Simulation summary

When the reaction Rh(MeCp)(chd)* → Rh(chd)* + (MeCp)* on Rh(211) precovered with 7.9 O per nm² (1.78 nm² cell, chd: 1,3-cyclohexadiene) is calculated with rev-vdW-DF2 (remark: the layer rearranges into a higher form than its reference, and a lower one may exist), the Rh-C distance in the transition state (breaking bond) is 2.54 Å, the magnitude of the transition state's imaginary frequency (rigid slab) is 80 cm-1, the net Bader charge on the adsorbate in the transition state is 0.33 e and the zero-point correction to the forward barrier is -0.03 eV.